Computed values

[r2SCAN-D4/SMD//B3LYP-D4] SnF3-NHSn(OH)3 + H2O reaction (aq, Sn–N cleavage, cluster model of oxidized Sn nitride surface), 3 further explicit waters, in pure water, hydrolysis (remark: this method missed its lab check; the change with temperature is unreliable; the metal has fewer neighbors than in many solids, so may react far more easily than its film; the metal may hold too few waters; ωB97M-V's barriers on metals are below measured ones; forms with a further bridge, which can be much lower, were left out): log10 of the Eyring rate per bond in s⁻¹ (80 °C, in pure water) = -0.5, log10 of the Eyring rate per bond in s⁻¹ (160 °C, in pure water) = 2.1
[DFT (PBEsol)] Ba-doped polar orthorhombic ZrO2 (Pca2₁) with Ba on 6.25% of cation sites and charge-compensating vacancies on 3.12% of O sites, clamped to the polar phase's (111) plane at 0% biaxial strain, in its own lowest orientation, one quasi-random Zr30Ba2O62 cell (remark: not checked against measurements): shortest edge of the pseudocubic cell = 5.047 Å, middle edge of the pseudocubic cell = 5.129 Å, longest edge of the pseudocubic cell = 5.300 Å
[rev-vdW-DF2] adsorbed SiCl on the (100) surface of rhodium, 1.16 nm² cell (remark: lies above a mixture of thinner and denser layers in rev-vdW-DF2): mean formation energy per adsorbate (3.4 per nm², against SiH4(g), HCl(g) and H2(g)) = -3.65 eV, mean formation energy per adsorbate (5.2 per nm², against SiH4(g), HCl(g) and H2(g)) = -3.69 eV
[optB88-vdW//rev-vdW-DF2] the reaction Mo(PhEt)2* + O* → Mo(PhEt)* + cyclo[C(CH2CH3)CHCH(O)CHCHCH]* on Mo(111), PhEt: ethylbenzene (remark: the same calculation in rev-vdW-DF2 missed its lab check; an adsorbate's ring lies on the surface, and has nearly left its metal; the barrier may be far too high, as the path may not begin at the reactant's lowest pose; only an estimate, as no saddle converged): activation barrier from the separately adsorbed reactants = 0.56 eV
[r2SCAN + T-matrix and Boltzmann transport] zinc-blende InP [F-43m, no. 216], C_i, charge +2, no free-carrier scattering, 1e20 defects/cm³ (remark: this method missed its lab check on dopants that give free carriers; the defect's scattering is probably a little low): mean phonon-defect scattering rate (0.5 THz) = 0.47 ns⁻¹, mean phonon-defect scattering rate (1 THz) = 56 ns⁻¹, mean phonon-defect scattering rate (1.5 THz) = 92 ns⁻¹, mean phonon-defect scattering rate (2 THz) = 66 ns⁻¹, mean phonon-defect scattering rate (3 THz) = 76 ns⁻¹
[r2SCAN meta-GGA] amorphous In-Ga-Zn-O (In:Ga:Zn = 4:1:1), In atom (bonded to 5 O; to 6 O without the defect; 2.70 Å from the defect) at an O vacancy holding one H (charge -1; as H on metal; the missing O was bonded to 4 In; nearest metals In at 1.9 Å, In at 1.9 Å, In at 2.2 Å, In at 2.7 Å and In at 3.9 Å) (remark: such values missed their lab check, which had only other elements; a learned potential made the glass; it may ionize in a larger cell; metals trap two of the electrons, and in HSE06 such forms are almost never as stable as charge +1): quadrupole coupling C_Q of ¹¹⁵In = -186 MHz, field-gradient asymmetry η = 0.46
[r2SCAN+rVV10] SiCO glass without hydrogen (carbon content 9 at.%, represented by Si42C10O64), reaction Si-C + HBr → Si-Br + H-C of one molecule with one Si-C bond, at one 1.97 Å bond picked for a low product, with the attacked Si bonded to 3 O and 1 C, and the leaving C to 4 Si at angles of 100°, 110° and 111° to the bond (remark: the glass is a bond-switching model): computed gap of the cell at Γ (before the molecule comes) = 5.29 eV, computed gap of the cell at Γ (with the molecule beside it, before it reacts) = 5.30 eV, computed gap of the cell at Γ (in the product) = 5.12 eV
[r2SCAN+rVV10] a-SiO2 (4.1 OH/nm²), Zr atom (in C5H5Zr; bonded to 5 C, and to 3 O of the surface) of the adsorbed product of the step O-H* + (O)2Zr(C5H5)(NMe2)* → (O)3Zr(C5H5)* + HNMe2 (earlier: ZrCp(NMe2)3 binds at O-H and loses NMe2 as HNMe2, then the grafted group loses NMe2 as HNMe2 to another O-H), coverage 0.69 per nm² (remark: one small patch, and a learned potential made the glass; the surface is metastable, as it has a lower form; the product may have lower forms): shortest bond length Zr-C = 2.51 Å, longest bond length Zr-C = 2.53 Å, shortest bond length Zr-O (to the surface) = 2.00 Å, longest bond length Zr-O (to the surface) = 2.03 Å, height above the adsorbate-free surface's top heavy atom = 0.0 Å
[RPBE//rev-vdW-DF2] decomposition of adsorbed Ru(CO)4 to adsorbed Ru(CO)3 and adsorbed CO on Al/Ru-terminated RuAl(110) (remark: a bond is so stretched that an adsorbate may be little more than its pieces; a ligand is bound by another atom than usual; the barrier may be far too high, as the path may not begin at the reactant's lowest pose; it probably has a faster way to split; the saddle is mainly another motion than the bond's breaking; further bonds break past the saddle): activation barrier from the adsorbed reactant = 0.13 eV
[r2SCAN meta-GGA] a-InGaO (In:Ga = 1:5), Ga atom (bonded to 4 O at 1.80 to 1.86 Å), defect-free, quenched sample 4 (remark: such values missed their lab check; a learned potential made the glass): quadrupole coupling C_Q of ⁷¹Ga = -20.1 MHz, field-gradient asymmetry η = 0.38
[LC-ωPBE-D3(BJ)/SMD//B3LYP-D4] acid-assisted hydrolytic rupture of the Si–Br bond in Si(SiH3)3–Br (a cluster mimicking halogen-etched silicon) by the H3O⁺ ion in aqueous media, 3 further explicit waters, etchant at 1 mol/L, associative path (remark: this method missed its lab check; rough, as its top isn't a saddle; probably too high, as the hydronium must stay beside the bond): log10 of the Eyring rate per bond in s⁻¹ (25 °C, 1 mol/L of etchant) = -2.5
[r2SCAN+rVV10] AFE Pbca Hf0.5Zr0.5O2 containing substitutional N (3.12% of anion sites) and compensating O vacancies (1.56% of O sites), clamped to the polar phase's (111) plane at 0% biaxial strain, in its own lowest orientation, one quasi-random Hf16Zr16O61N2 cell: volume per cation site = 33.52 Å³, mean in-plane stress (positive if tensile) = 1.1 GPa
[HSE06 ΔSCF on r2SCAN+rVV10 geometries] amorphous HfO2 with a surface fluorine density of 6.7 nm⁻², Cl atom (bonded to Hf of the surface) of reacted HCl (split into Cl (on Hf) and H (on O)), coverage 0.84 per nm² (remark: its lab check passed, but had no case like this; one small patch, and a learned potential made the glass; the surface is metastable, as it has a lower form; other products may be lower): core-level Cl 2p3/2 binding energy (from the vacuum level of the adsorbate-free surface, calibrated to one measured line) = 203.36 eV
[r2SCAN+rVV10] Si(100)-(2×1), with one H on each dimer atom, band of the symmetric Ru-C stretch of CH bonded to two C and Ru (mixed with the motion of the slab's own bonds; one mode per cell) at the reacting site after the step Si-H* + Ru(EtCp)(dmpd) → Si-Ru(EtCp)* + Hdmpd (dmpd = 2,4-dimethylpentadienyl), 1.2 nm² cell (remark: the product may have lower forms): mean length of the stretching bonds = 2.141 Å, Cartesian force constant between the bond's two atoms (along the bond) = 7.7 eV/Å²
[PBEsol on HSE06 geometries] rock-salt MgO, vanadium-on-Mg substitution, charge +1, spin 1, about D4h symmetry, nucleus: V with 6 O at 2.02 to 2.08 Å, part of the defect and with the most spin (remark: transition-metal guests' couplings missed their lab check; the orbital term is left out, and may be large): isotropic ⁵¹V hyperfine coupling a = -116 MHz, axial ⁵¹V hyperfine coupling b (A∥ = a + 2b) = 49.2 MHz
[HSE06 hybrid DFT] 4H-CSi [P63mc, no. 186], O_i–Sc_Si, in its lowest form at each charge (remark: the spin is unsure; not checked against measurements): relaxation volume (charge +1, Fermi level at the valence band top) = 17.7 Å³, relaxation volume (charge +1, Fermi level at the conduction band bottom) = 18.0 Å³, slope of the formation energy with tensile biaxial strain in the (001) plane (charge +1, Fermi level at the valence band top) = -689 meV/%, slope of the formation energy with tensile strain under uniaxial stress along [100] (charge +1, Fermi level at the valence band top, minimum over orientations) = -322 meV/%, slope of the formation energy with tensile strain under uniaxial stress along [100] (charge +1, Fermi level at the valence band top, maximum over orientations) = -177 meV/%